| compound | symmetry | case | theory | result |
|---|---|---|---|---|
| orthorhombic BaH₂ | - | - | PBEsol | ΔE relative to P63/mmc -8.69 meV per atom |
| Ca₂PbMnO₆ | I4/m, no. 87 | - | PBE | formation energy -1.94 eV/atom |
| Hf₂Ru₂AsP | P-6, no. 174 | - | SevenNet-0 (machine-learned potential) | formation energy -0.98 eV/atom |
| LiLaVAs₂ | Pmmm, no. 47 | +2.4% biaxial strain in the (100) plane | rSCAN | net magnetic moment μ 0.49 μB per atom |